Calculated properties

formula & space group & method & energy relative to the composition-weighted average of AgBr and AgCl in their Fm3̄m forms [meV/atom] \\
\hline
Ag4Br3Cl & Pm-3m & SevenNet-0 (machine-learned potential) & 0.588 \\